Crystal  Case  Method  Remark  Energy of the transition state less that on the clean surface, both relative to the gas [eV]
reaction Mo(N(CH3)2)4* → Mo(N(CH3)2)3* + N(CH3)2* on Mo(110) precovered with 24.0 B per nm²  simulation cell of 1.75 nm² in the surface plane  optB88-vdW//rev-vdW-DF2  the same calculation in rev-vdW-DF2 missed its lab check on clean surfaces' barriers; the saddle has no imaginary mode on a rigid slab; the surface itself rearranges; the search may have missed a lower arrangement of the layer; the clean surface's value is doubtful; the top lies below the separated reactants or products  -0.38